Calculated properties

formula, space group, case, method, remark, result
rhombohedral BTO, -, palladium substituting for titanium, r2SCAN with HSE06 band edges, not converged with the cell's size; less sure for a partly filled d or f shell; a charge may not be stable; a lower state may be missing; the carriers may be the host's own; the host's gap is unsure, transition level above valence band (-3/-4) 3.85 eV; transition level below conduction band (-3/-4) 0.11 eV
diamond (carbon), -, "cadmium on a lattice site, N↑ − N↓ equivalent to 2 μB at q = 0 and 1 μB at q = -1", DD-r2SCAN, -, transition level above valence band (0/-1) 2.70 eV; transition level below conduction band (0/-1) 2.88 eV
wurtzite gallium nitride, -, "beryllium substituting for gallium paired with zinc substituting for gallium, N↑ − N↓ equivalent to 1 μB at q = -1 and 0 μB at q = -2", HISS, the pair isn't bound at some charges; this method missed its lab check, transition level above valence band (-1/-2) 1.44 eV; transition level below conduction band (-1/-2) 2.62 eV
bixbyite scandia, -, "aluminum substituting for scandium, on Sc bonded to 6 O at 2.12 Å on average, magnetization 1 μB per cell at charge +1 and 0 μB per cell at charge 0, not the lowest-energy form at charge 0", r²SCAN, this method missed its lab check, transition level above valence band (+1/0) 0.11 eV; transition level below conduction band (+1/0) 4.33 eV
tetragonal PTO, -, rhenium substituting for lead, HSE06, "spin-orbit coupling matters here, and is left out; less sure for a partly filled d or f shell; the host's gap is unsure", transition level above valence band (+4/+2) 1.67 eV; transition level below conduction band (+4/+2) 1.44 eV; transition level above valence band (0/-1) 2.21 eV; transition level below conduction band (0/-1) 0.91 eV
zinc-blende CdTe, F-43m, interstitial Na, DD-RSH-CAM + a hydrogenic model with r2SCAN's band mass, "a lower state may be missing; spin-orbit coupling matters here, and is left out; this method missed its lab check", transition level above valence band (+1/0) 1.95 eV; transition level below conduction band (+1/0) 0.01 eV
P substituting for Mo in free-standing monolayer 2H-MoS2, -, -, r2SCAN+rVV10, such values missed their lab check, transition level above valence band (+1/0) 0.10 eV; transition level below conduction band (+1/0) 1.67 eV; transition level relative to the vacuum level (+1/0) -6.06 eV; transition level above valence band (0/-1) 1.00 eV; transition level below conduction band (0/-1) 0.77 eV; transition level relative to the vacuum level (0/-1) -5.16 eV
monoclinic ZrO2, P21/c, "Pt on Zr's site, net spin 1 μB at charge -3 and 0 μB at charge -4, in a metastable form at charge -3", HISS, it has rearranged away from the named sites; one charge is never the lowest (negative U); this method missed its lab check, transition level above valence band (-3/-4) 4.39 eV; transition level below conduction band (-3/-4) 1.74 eV
Si2CN4, Aea2, Ba on Si's site, HSE06, the host's gap may be too narrow, transition level above valence band (0/-1) 1.15 eV; transition level below conduction band (0/-1) 4.64 eV; transition level above valence band (-1/-2) 2.01 eV; transition level below conduction band (-1/-2) 3.77 eV
alpha-bismuth telluride, -, oxygen interstitial defect, DD-RSH-CAM, "a lower state may be missing; spin-orbit coupling matters here, and is left out; a charge may not be stable; this method missed its lab check", transition level above valence band (0/-2) 0.44 eV; transition level below conduction band (0/-2) 0.25 eV
monoclinic indium aluminum nitride InAl7N8, Cm, "gold substituting for indium, ordered alloy", G0W0 from r2SCAN + r2SCAN relaxation energies, "spin-orbit coupling matters here, and is left out; less sure for a partly filled d or f shell; the host's gap may be too narrow; not converged with the cell's size; not checked against measurements", transition level above valence band (-1/-2) 2.95 eV
magnesium aluminate spinel, Fd-3m, ruthenium interstitial defect, r2SCAN with HSE06 band edges, a lower state may be missing; less sure for a partly filled d or f shell; a charge may not be stable; the host's gap may be too narrow, transition level above valence band (+2/+1) 5.10 eV; transition level below conduction band (+2/+1) 2.08 eV; transition level above valence band (+1/0) 5.17 eV; transition level below conduction band (+1/0) 2.01 eV
2H-aluminum nitride, -, "hafnium substituting for aluminum paired with silicon substituting for aluminum, lowest-energy structure taken separately for each charge", DD-r2SCAN, its two charges lie on unlike sites or axes; not checked against measurements, transition level above valence band (0/-1) 5.47 eV; pressure coefficient of the transition level's height above the valence band (0/-1) 28 meV/GPa; pressure coefficient of the transition level's depth below the conduction band (0/-1) 16 meV/GPa
β-silicon nitride, P63/m, "oxygen interstitial defect paired with an oxygen interstitial defect, net magnetization 0 μB (q = 0), 1 μB (q = -1), metastable geometry for q = -1", HSE06, -, transition level above valence band (0/-1) 2.13 eV; transition level below conduction band (0/-1) 3.64 eV
diamond-cubic germanium, Fd-3m, "arsenic on a lattice site paired with arsenic on a lattice site, lowest-energy structure taken separately for each charge", DD-r2SCAN, the pair may not be bound, transition level above valence band (+2/+1) 0.13 eV; pressure coefficient of the transition level's height above the valence band (+2/+1) 8 meV/GPa; pressure coefficient of the transition level's depth below the conduction band (+2/+1) 41 meV/GPa
4H-silicon carbide, -, "arsenic substituting for silicon paired with a nitrogen interstitial defect, lowest-energy structure taken separately for each charge", DD-r2SCAN, its two charges lie on unlike sites or axes; not checked against measurements, transition level above valence band (+1/0) 1.82 eV; pressure coefficient of the transition level's height above the valence band (+1/0) -8 meV/GPa; pressure coefficient of the transition level's depth below the conduction band (+1/0) 11 meV/GPa
MgZnO2, Pmc21, "Sn on Zn's site, an ordered alloy", r2SCAN with HSE06 band edges, the host's gap may be too narrow, transition level above valence band (+1/0) 3.13 eV; transition level below conduction band (+1/0) 0.74 eV
monoclinic HfO2, P21/c, "F on O's site next to S on O's site, in its lowest form at each charge", DD-r2SCAN, its two charges lie on unlike sites or axes; not checked against measurements, transition level above valence band (+1/-1) 5.93 eV; pressure coefficient of the transition level's height above the valence band (+1/-1) 41 meV/GPa; pressure coefficient of the transition level's depth below the conduction band (+1/-1) -33 meV/GPa
cubic calcium fluoride, Fm-3m, bismuth substituting for calcium, HSE06, "spin-orbit coupling matters here, and is left out; the carriers may be the host's own; a charge may not be stable; the host's gap may be too narrow", transition level above valence band (+3/+2) 0.74 eV; transition level below conduction band (+3/+2) 8.70 eV; transition level above valence band (+2/+1) 1.19 eV; transition level below conduction band (+2/+1) 8.26 eV
rutile (titanium dioxide), -, "platinum substituting for titanium, N↑ − N↓ equivalent to 0 μB at q = 0 and 1 μB at q = -1", r²SCAN, depends on the cell's size; this method missed its lab check, transition level above valence band (0/-1) 1.99 eV; transition level below conduction band (0/-1) 0.23 eV
α-quartz SiO2, P3221, "N on O's site next to interstitial F, net spin 1 μB at charge -1 and 0 μB at charge -2", r²SCAN, it has rearranged away from the named sites; the pair isn't bound at some charges; this method missed its lab check, transition level above valence band (-1/-2) 3.94 eV; transition level below conduction band (-1/-2) 2.67 eV
monoclinic As2Se3, P21/c, "Ni on As's site, on the 4e site with 3 Se neighbours at a mean 2.42 Å", G0W0 from r2SCAN + r2SCAN+rVV10 relaxation energies, less sure for a partly filled d or f shell; not converged with the cell's size; not checked against measurements, transition level above valence band (+1/0) 0.36 eV
c-silicon, -, "carbon on a lattice site paired with indium on a lattice site, N↑ − N↓ equivalent to 1 μB at q = 0 and 0 μB at q = -1", HISS, this method missed its lab check, transition level above valence band (0/-1) 0.18 eV; transition level below conduction band (0/-1) 1.24 eV
substitutional Nb on the N site (Nb_N) in freestanding monolayer h-BN, -, -, r2SCAN+rVV10, the same atoms are lower as another defect; such values missed their lab check, transition level above valence band (+1/0) 1.20 eV; transition level relative to the vacuum level (+1/0) -4.84 eV; transition level above valence band (0/-1) 3.74 eV; transition level relative to the vacuum level (0/-1) -2.30 eV
rhombohedral Sb2Te3, R-3m, Pb on Sb's site, r2SCAN+rVV10 with HSE06 band edges + a hydrogenic model with r2SCAN's band mass, "an unsure finite-size correction; spin-orbit coupling matters here, and is left out; this method missed its lab check", transition level above valence band (0/-1) 0.00 eV; transition level below conduction band (0/-1) 0.43 eV
cubic Zn4SeS3, P-43m, "tellurium substituting for sulfur, ordered alloy", HSE06, not converged with the cell's size; a charge may not be stable; the host's gap may be too narrow, transition level above valence band (+1/0) 0.02 eV; transition level below conduction band (+1/0) 3.01 eV
atomic Ir incorporated interstitially in silicon-rich a-SiN:H ([H] = 13 at.%), -, averaged over cells with only the lowest-energy site of each counted, HSE06 on r2SCAN geometries, not checked against measurements; the glass is a bond-switching model; an electronic state is unsure, transition level above valence band (+1/0) 1.24 eV; transition level above valence band (0/-1) 1.41 eV
hafnon (hafnium silicate), -, vanadium substituting for hafnium, HSE06, less sure for a partly filled d or f shell; the host's gap may be too narrow; this method missed its lab check, transition level above valence band (+1/0) 1.13 eV; transition level below conduction band (+1/0) 6.12 eV; transition level above valence band (0/-1) 2.54 eV; transition level below conduction band (0/-1) 4.70 eV; transition level above valence band (-1/-2) 5.16 eV; transition level below conduction band (-1/-2) 2.08 eV
sphalerite zinc telluride, -, "bismuth substituting for zinc, lowest-energy structure taken separately for each charge", HSE06, not checked against measurements, transition level above valence band (+1/0) 1.57 eV; pressure coefficient of the transition level's height above the valence band (+1/0) -26 meV/GPa; pressure coefficient of the transition level's depth below the conduction band (+1/0) 135 meV/GPa
hexagonal lanthana, -, "yttrium substituting for lanthanum paired with an oxygen vacancy defect, lowest-energy structure taken separately for each charge", DD-r2SCAN, its two charges lie on unlike sites or axes; not checked against measurements, transition level above valence band (+2/+1) 4.35 eV; pressure coefficient of the transition level's height above the valence band (+2/+1) 6 meV/GPa; pressure coefficient of the transition level's depth below the conduction band (+2/+1) -3 meV/GPa
monoclinic Al7BN8, Cm, "molybdenum interstitial defect, ordered alloy", HSE06, a lower state may be missing; less sure for a partly filled d or f shell; the carriers may be the host's own; a charge may not be stable; the host's gap may be too narrow; this method missed its lab check, transition level above valence band (-1/-2) 4.51 eV; transition level below conduction band (-1/-2) 0.54 eV
cubic gallium aluminum arsenide Ga7AlAs8, F-43m, "lithium substituting for gallium, site 24g of an ordered alloy, 4 As neighbours, ⟨d⟩ = 2.46 Å", DD-RSH-CAM, "spin-orbit coupling matters here, and is left out; may be too deep", transition level above valence band (-1/-2) 0.43 eV; transition level below conduction band (-1/-2) 1.27 eV